- L21 AlCo₂Fe, -2% biaxial strain in the (001) plane: PBEsol cell volume per atom 11.0 Å³ per atom